Simulation summary

Q: What does DFT (r2SCAN) give for Ti3Ge (space group Pm-3n)?
A: The ΔH_f is -0.44 eV/atom.

Task: estimate the DFT (r2SCAN) result for rhombohedral InBiSe₂ (space group R3̄m).
Answer: ΔH_f -0.43 eV/atom

Q: What does DFT (PBEsol) give for hexagonal MnCdSe₂ (space group P6̄m2) (m/n superlattice, m = 2, n = 2) (remark: not the ground state)?
A: The ΔH_f is -0.34 eV/atom.

Task: estimate the SG4 result for trigonal ZnSnTe₂ (space group P3̄m1) (m/n superlattice, m = 3, n = 3).
Answer: ΔH_f -0.22 eV/atom

Q: What does r²SCAN+rVV10 give for tetragonal YNi₂Si₂ (space group P4/nmm)?
A: The ΔH_f is -0.89 eV/atom.

Q: What does PBEsol+D3 give for monoclinic In₃GaTe₂S₂ (space group Pm) (remark: doubtful: it includes the strain energy of another functional's geometry)?
A: The ΔH_f is -0.42 eV/atom.

Task: estimate the DFT (r2SCAN) result for D022 NbAl3 (space group I4/mmm).
Answer: ΔH_f -0.49 eV/atom

Task: estimate the DFT (PBEsol) result for cubic CrFeSi₂ (space group Fm3̄m).
Answer: ΔH_f -0.34 eV/atom

Task: estimate the RPA@r²SCAN result for hexagonal Ru₂BC (space group P6̄m2) (m/n superlattice, m = 3, n = 3).
Answer: ΔH_f 0.13 eV/atom

Q: What does DFT (PBEsol) give for tetragonal Al₆BiSbTe₄ (space group P4/mmm) (m/n superlattice, m = 1, n = 1)?
A: The ΔH_f is -0.14 eV/atom.

Task: estimate the DFT (r2SCAN) result for orthorhombic BaAu₂AlGa (space group Pmm2) (m/n superlattice, m = 1, n = 1).
Answer: ΔH_f -0.64 eV/atom

As measured, AgGaS2 (I-42d) has a formation enthalpy of -302.8 kJ/mol (298 K, EMF).
Task: estimate the PET-OMAD-S+D3(BJ) (machine-learned potential) result for tetragonal AgGaS₂.
Answer: ΔH_f -0.57 eV/atom